Simulation summary

(100) rutile SnO2 surface (space group P42/mnm, tetragonal), 9.7 Å film by PBE+D3(BJ) -> conduction band minimum below the vacuum level 6.5 eV [expt.: SnO2 (P42/mnm): electron affinity = 4.8 eV]
(010) Si2N2O surface (space group Cmc21, orthorhombic), 11.0 Å film by DFT-PBEsol -> conduction band minimum below the vacuum level 3.5 eV